{"formula": "SSbSc2", "sg": "R3m", "xc": "LAK", "density of states within about 0.4 eV of the Fermi level [states/eV per atom]": 0.553}
{"formula": "Cu8In3Mg", "sg": "P3m1", "case": "Pb_{In} (next to 12 Cu, 3 In and 1 Mg), 1 of 9 replaced", "xc": "HSE06", "substitution energy [eV]": 0.57}
{"formula": "BrIO2Y2", "sg": "P4mm", "case": "freestanding sheet, 1 layer thick", "xc": "MACE-MPA-0+D3(BJ) (machine-learned potential)", "cleavage energy [J/m2]": 0.31}
{"formula": "CaCu2Zn3", "sg": "P6/mmm", "case": "neutral Va_{Cu}, relative to the pure elements, supercell of 36 atoms", "xc": "r2SCAN-L", "remark": "doubtful: it includes the strain energy of another functional's geometry", "defect formation energy [eV]": 0.63}
{"formula": "Ga3Al4P4As3", "sg": "R3m", "case": "S substituting for P (site 2 of 4), 1 in 12", "xc": "r2SCAN", "substitution energy [eV]": 0.59}
{"formula": "HfN5NbZr3", "sg": "I4mm", "xc": "r2SCAN", "remark": "doubtful", "density of states within about 0.2 eV of the Fermi level [states/eV per atom]": 0.337}
{"formula": "Ga4BNP4", "sg": "Cm", "case": "(010) surface, 7.2 Å film", "xc": "WC", "ionization energy [eV]": 5.09}
{"formula": "Nb9Ta2", "sg": "C2/m", "xc": "PBEsol", "density of states within about 0.4 eV of the Fermi level [states/eV per atom]": 1.381, "shear modulus (Hill average) [GPa]": 38.04, "Young's modulus (Hill average) [GPa]": 106.9, "Poisson's ratio (Hill average)": 0.405, "longitudinal speed of sound in a polycrystal [km/s]": 4.802, "transverse speed of sound in a polycrystal [km/s]": 1.921}